{"formula": "Fe6O8(OH)2·H2O", "sg": "C2", "xc": "r2SCAN+U+rVV10", "density [g/cm³]": 4.51, "energy above competing phases [meV/atom]": 48}
{"formula": "NbTi2Zr", "sg": "Pmm2", "xc": "DFT (r2SCAN)", "density [g/cm³]": 6.15, "energy above competing phases [meV/atom]": 106, "cohesive energy [eV/atom]": 5.27, "states at Fermi level [per eV per atom]": 1.02}
{"formula": "BeSrRb2H6", "sg": "P21", "xc": "DFT (r2SCAN)", "density [g/cm³]": 2.82, "energy above competing phases [meV/atom]": 41, "cohesive energy [eV/atom]": 2.53}
{"formula": "Zr2Hf6C", "sg": "P-3m1", "xc": "DFT (r2SCAN)", "density [g/cm³]": 11.32, "energy above competing phases [meV/atom]": 28, "cohesive energy [eV/atom]": 6.59, "states at Fermi level [per eV per atom]": 0.57}
{"formula": "ScYSr3As4", "sg": "P21/m", "xc": "DFT (r2SCAN)", "density [g/cm³]": 4.43, "energy above competing phases [meV/atom]": 50, "cohesive energy [eV/atom]": 4.25}
{"formula": "Sc2Mn2Se5", "sg": "I4/mmm", "xc": "r2SCAN+rVV10", "density [g/cm³]": 4.83, "energy above competing phases [meV/atom]": 248, "cohesive energy [eV/atom]": 4.47, "states at Fermi level [per eV per atom]": 0.18}
{"formula": "Al2MnCaO6", "sg": "Cmcm", "xc": "r2SCAN+U", "density [g/cm³]": 3.57, "energy above competing phases [meV/atom]": 13}
{"formula": "Ir3PaB2", "sg": "P6/mmm", "xc": "DFT (r2SCAN)", "density [g/cm³]": 16.93, "energy above competing phases [meV/atom]": -36, "cohesive energy [eV/atom]": 7.40, "states at Fermi level [per eV per atom]": 0.25}
{"formula": "MoRuF6", "sg": "Imma", "xc": "r2SCAN+U", "density [g/cm³]": 3.34}
{"formula": "RuPr2O5", "sg": "P4/n", "xc": "DFT (r2SCAN)", "density [g/cm³]": 6.76}
{"formula": "Nb2NiN4", "sg": "P1", "xc": "DFT (r2SCAN)", "density [g/cm³]": 6.24, "energy above competing phases [meV/atom]": 183, "cohesive energy [eV/atom]": 5.88}
{"formula": "In2MoO5", "sg": "C2/c", "xc": "DFT (r2SCAN)", "density [g/cm³]": 6.65, "energy above competing phases [meV/atom]": 124, "cohesive energy [eV/atom]": 4.90}
{"formula": "VNdTlN3", "sg": "P21/c", "case": "spin-restricted", "xc": "DFT (r2SCAN)", "density [g/cm³]": 7.81}
{"formula": "MnCo2Cu2Be2Ga", "sg": "P4/mmm", "xc": "DFT (r2SCAN)", "density [g/cm³]": 7.42, "energy above competing phases [meV/atom]": 95, "cohesive energy [eV/atom]": 3.97, "states at Fermi level [per eV per atom]": 0.41}
{"formula": "V2Hf6Ge", "sg": "P63/mmc", "xc": "DFT (r2SCAN)", "density [g/cm³]": 11.58, "energy above competing phases [meV/atom]": 142, "cohesive energy [eV/atom]": 5.81, "states at Fermi level [per eV per atom]": 0.79}
{"formula": "LaRe2As5", "sg": "P-1", "case": "no spin", "xc": "r2SCAN+rVV10", "density [g/cm³]": 9.15, "cohesive energy [eV/atom]": 4.90, "states at Fermi level [per eV per atom]": 0.28}